Calculations on bis(2,4-dimethylpentadienyl)ruthenium adsorbed on a full inhibitor layer of bis(dimethylamino)dimethylsilane (bound by SiMe2(NMe2)2 + H* → SiC4H12N* + C2H7N; 2.1 per nm²) on amorphous SiO₂ film surface with an areal OH density of 4.1/nm² (surface cell area 1.45 nm²) with r2SCAN+rVV10 (remark: not checked against measurements; one patch of a glass that a learned potential made; the slab has a lower form) yield an energy change on adsorption of the intact molecule (negative if bound) of -0.87 eV.
With RPBE//r2SCAN+rVV10, we obtain for MoF6 adsorbed on bare Ru(0001) slab (surface cell area 1.01 nm²) (remark: not checked against measurements) an energy change on adsorption of the intact molecule (negative if bound) of 0.22 eV.
Calculations on (cyclopentadienyl)tris(dimethylamido)hafnium adsorbed on a full inhibitor layer of CF3COOH (bound by CF3COOH + NH2* → C2O2F3* + NH3; 3.4 per nm²) on amorphous Si₃N₄ with 4.3 NH₂ and 4.3 NH per 100 Å² of surface (surface cell area 1.16 nm²) with r2SCAN+rVV10 (remark: not checked against measurements; one patch of a glass that a learned potential made; the slab has a lower form) yield an energy change on adsorption of the intact molecule (negative if bound) of -0.84 eV.
Calculations on tricarbonyl(trimethylenemethane)ruthenium adsorbed on a full inhibitor layer of butyltrihydroxysilane (bound by Si(nBu)(OH)3 → SiC4H11O3* + ½ H2; 5.6 per nm²), less one molecule per cell, on pristine (100) surface of TiN (surface cell area 1.78 nm²) with rev-vdW-DF2//r2SCAN+rVV10 (remark: not checked against measurements) yield an energy change on adsorption of the intact molecule (negative if bound) of -0.55 eV.
With r2SCAN+rVV10, we obtain for (cyclopentadienyl)tris(dimethylamido)hafnium adsorbed on a full inhibitor layer of methanesulfonic acid (bound by MeSO3H + OH* → CH3SO3* + H2O; 4.2 per nm²) on amorphous HfO₂ film surface with an areal OH density of 6.7/nm² (surface cell area 1.19 nm²) (remark: not checked against measurements; one patch of a glass that a learned potential made) an energy change on adsorption of the intact molecule (negative if bound) of -0.77 eV.
With rev-vdW-DF2//r2SCAN+rVV10, we obtain for tetrakis(dimethylamido)hafnium adsorbed on a full inhibitor layer of acetic acid (bound by AcOH → C2H3O* + O* + ½ H2; 3.9 per nm²) on bare Mo(110) (1.54 nm² cell) (remark: not checked against measurements) an energy change on adsorption of the intact molecule (negative if bound) of -0.76 eV.
With HSE06-D3(BJ)//r2SCAN+rVV10, we obtain for tricarbonyl(cycloheptatriene)molybdenum adsorbed on amorphous Al₂O₃ film surface with an areal OH density of 7.2/nm² (surface cell area 1.11 nm²) (remark: not checked against measurements; one patch of a glass that a learned potential made; the slab has a lower form) an energy change on adsorption of the intact molecule (negative if bound) of -1.20 eV.
With rev-vdW-DF2//r2SCAN+rVV10, we obtain for tetrakis(tert-butoxo)hafnium adsorbed on a full inhibitor layer of acetic acid (bound by AcOH → C2H3O2* + ½ H2; 6.7 per nm²) on bare Cu(111) (1.48 nm² cell) (remark: not checked against measurements) an energy change on adsorption of the intact molecule (negative if bound) of -0.58 eV.
Calculations on H2 adsorbed on bare W(110) (1.13 nm² cell) with r2SCAN+rVV10 (remark: the adsorbed molecule has a nearly broken bond) yield an energy change on adsorption of the intact molecule (negative if bound) of -0.57 eV.
With optB88-vdW//r2SCAN+rVV10, we obtain for Mo(C6H6)2 adsorbed on a-WO₃ surface (4.1 OH nm⁻²) representing the native oxide of tungsten (surface cell area 1.46 nm²) (remark: not checked against measurements; a structure isn't fully relaxed; an electron probably moves on adsorption; may be too low, as electrons probably enter the slab's coarsely sampled conduction band; one patch of a glass that a learned potential made; the adsorbed molecule is an ion) an energy change on adsorption of the intact molecule (negative if bound) of -1.57 eV.
Calculations on tetrakis(dimethylamido)hafnium adsorbed on bare WC(0001), ending in W (surface cell area 0.88 nm²) with optB88-vdW//r2SCAN+rVV10 (remark: not checked against measurements) yield an energy change on adsorption of the intact molecule (negative if bound) of -3.60 eV.